First-principles data

monoclinic K₃Rb₄F₈ (space group C2/m) by r2SCAN → mean Bader charge (Rb) 0.89 e, mean Bader charge (K) 0.89 e, mean Bader charge (F) -0.78 e
cubic MoLiFr₂F₆ (space group Fm3̄m) by HSE06 → calculated least direct gap 4.86 eV
Sr2Pd2Sn (space group C2/c) by r2SCAN → states at Fermi level with spin-orbit coupling 0.64 per eV per atom
orthorhombic Cl₃F (space group Cmc2₁) by HSE06 → calculated least direct gap 4.04 eV, calculated band gap with spin-orbit coupling 3.78 eV
Sr2(CN2)BrCl (space group Cm) by r2SCAN → energy above hull 6 meV/atom, cohesive energy 5.07 eV/atom, density 3.53 g/cm³
Cd2P3Cl (space group C2/c) by r2SCAN → mean Bader charge (Cd) 0.78 e, mean Bader charge (P) -0.28 e, mean Bader charge (Cl) -0.71 e
RbBe2F5 (space group C2) by r2SCAN → distance to the next valence band 0.03 eV
hexagonal Zn₆Zr₂Mg (space group P6/mmm) by r2SCAN → elastic constant (C11) 192 GPa, elastic constant (C12) 52.1 GPa, elastic constant (C13) 62.3 GPa, elastic constant (C33) 138 GPa, elastic constant (C44) 64.2 GPa
tetragonal SnGa₃Ir₄Sr₂ (space group P4̄m2) by r2SCAN → volume 19.8 Å³ per atom
tetragonal AlMg₃₀CuO₃₂ (space group P4/mmm) by r2SCAN → hole mass (along c) 48 m_e
tetragonal GdCsTe₄ (space group P4/nbm) by r2SCAN+rVV10 → quadrupole coupling size (Gd) 110 MHz, highest NQR line (Gd) 55.1 MHz, field gradient Vzz (Te) 72.0 ×10²¹ V/m², field gradient's asymmetry (Te) 0.19
monoclinic AlMg₁₁Ba (space group C2/m) by r2SCAN → resistivity times mean free path along worst axis 27.0 ×10⁻¹⁶ Ω m²
monoclinic IrNiMo (space group P2₁/m) by r2SCAN → interband ε2 (3 eV) 31, interband ε2 (5 eV) 11
tetragonal SnZn₄Pt₃Sr₂ (space group P4̄m2) by r2SCAN → mean Bader charge (Sr) 1.42 e, mean Bader charge (Pt) -1.26 e, mean Bader charge (Zn) 0.23 e, mean Bader charge (Sn) 0.03 e
orthorhombic CH₃CsN₂O (space group P2₁2₁2₁) by r2SCAN+rVV10 → electron density of states mass 0.81 m_e, effective density of conduction states at 300 K 1.8e+19 per cm³, distance to the next conduction band 0.63 eV, hole mass 7.2 m_e, hole density of states mass 5.7 m_e, effective density of valence states at 300 K 3.4e+20 per cm³
YRhIr2B2 (space group Cmmm) by r2SCAN → unscreened plasma energy of free electrons 4.58 eV, least unscreened plasma energy over polarisations 3.03 eV, sunlight absorbed by an opaque piece 42 %, daylight through a 10 nm film 25 %, mean interband ε2 from 800 to 2500 nm 28
orthorhombic FeLa₂Si₃ (space group Fmmm) by r2SCAN → states at the Fermi level per eV per atom of its element (La 5d) 0.26, states at the Fermi level per eV per atom of its element (La 4f) 0.047, states at the Fermi level per eV per atom of its element (Fe 3d) 0.59, states at the Fermi level per eV per atom of its element (Si 3p) 0.15
orthorhombic IrPSe (space group Pbca) by r2SCAN → hole mass (along c) 0.54 m_e, hole mass (along b) 0.64 m_e, hole mass (along a) 0.81 m_e
KPO2NH (space group R-3) by r2SCAN → electron mass (in the ab plane) 0.53 m_e, electron mass (along c) 0.51 m_e
orthorhombic ThAgTlSe₃ (space group Cmcm) by r2SCAN+rVV10 shifted to the HSE06 gap → refractive index at long wavelengths 2.81, electronic permittivity 7.91, refractive index at 589 nm 3.13, birefringence at long wavelengths 0.118, birefringence at 589 nm 0.149, onset of direct absorption at 1 per μm 2.66 eV
hexagonal Zr₃Se₄ (space group P6₃/m) by r2SCAN+rVV10 → colour CIELAB (L*) 60, colour CIELAB (a*) -2, colour CIELAB (b*) -1, colour CIELAB (C*) 2
PrAg2Si2 (space group I4/mmm) by r2SCAN → colour CIELAB (L*) 73, colour CIELAB (a*) 2, colour CIELAB (b*) -1, colour CIELAB (C*) 2
hexagonal OsTl₃F₈ (space group P6₃mc), 189Os Mössbauer spectrum by r2SCAN → isomer shift against a source of ¹⁸⁹Ir (Os) 0.29 mm/s
triclinic NiZnAg₂F₆ (space group P1̄) by HSE06 → calculated band gap 3.82 eV
Ca2(CO3)F2 (space group Pbcn) by r2SCAN → shear modulus 36.3 GPa, Young's modulus 94.7 GPa, Poisson ratio 0.30, density 3.17 g/cm³, hydrostatic bulk modulus 75.0 GPa, universal anisotropy index 0.77; vs lab value: density = 3.1 g/cm³ (brenkite, specific gravity)
orthorhombic Al₂PdMg (space group Cmcm) by r2SCAN → wavelength (dip in reflectance) 500 nm, reflectance (dip in reflectance) 51 %
tetragonal MnK₄S₄ (space group P4₂/nmc) by r2SCAN+rVV10 → site moments (Mn) 2.74 μB, site moments (S) -0.03 μB
tetragonal PtMg (space group P4/mmm) by r2SCAN → states at the Fermi level 0.28 per eV per atom
orthorhombic KV₂O₁₃I₃ (space group Ima2) by r2SCAN → gap slope with pressure -61.7 meV/GPa, calculated gap slope with log volume 1.79 eV, calculated least direct gap slope with log volume 1.97 eV, hydrostatic bulk modulus 29.0 GPa
Ce5PrN6 (space group C2/m) by r2SCAN → states at the Fermi level per eV per atom of its element (Ce 5d) 0.28, states at the Fermi level per eV per atom of its element (Ce 4f) 1.70, states at the Fermi level per eV per atom of its element (Pr 5d) 0.38, states at the Fermi level per eV per atom of its element (N 2p) 0.032
cubic CuCs₂SbCl₆ (space group Fm3̄m) by r2SCAN+rVV10 → energy above hull 17 meV/atom, cohesive energy 3.20 eV/atom, density 4.02 g/cm³, formation energy with spin-orbit coupling -1.559 eV/atom
tetragonal AgSrSi₃ (space group I4mm) by r2SCAN → colour CIELAB (L*) 78, colour CIELAB (a*) 0.00, colour CIELAB (b*) -2, colour CIELAB (C*) 2